orthorhombic HfSi6Ta2(130) [C222, No. 21] was studied in r2SCAN, where its work function Φ equals 4.14 eV.
tetragonal Ba3In2O6 [I4/mmm, No. 139] was studied in DD-r2SCANH with spin-orbit coupling, where its minimum direct energy gap less the fundamental gap with the dielectric-dependent hybrid DD-r²SCANH equals 0.72 eV.
Cu2HgIn2S5 [C2221] was studied in HSE06, where its computed band gap Eg equals 0.97 eV.
Within r2SCAN, BaSi4O9 [P-6c2] (remark: with most of the surface rearranged) is found to have a crystal elongation from the Wulff construction of 1, a Wulff shape flatness of 1.08, a proportion of the equilibrium particle surface occupied by the dominant facet type of 74 %, an average surface energy γ_avg of the Wulff particle of 1.192 J/m2, a 5 nm particle formation energy of -2.981 eV/atom and a Wulff shape sphericity Ψ of 0.92.
tetragonal Li3O4U [I4/mmm, No. 139] was studied in r2SCAN+U, where its magnetization M equals 0.00 Bohr magnetons per atom.
AgHg4Se5 [R3m] was studied in r2SCAN, where its shear modulus of elasticity equals 11 GPa and its modulus of elasticity equals 31 GPa.
Within r2SCAN, orthorhombic CaGeO3(112) [Cmcm, No. 63] is found to have a surface formation energy of 0.86 J/m2.
tetragonal BCo2(211) [I4/mcm, No. 140] was studied in RPBE, where its RPBE molecular adsorption energy of H2O equals -0.29 eV.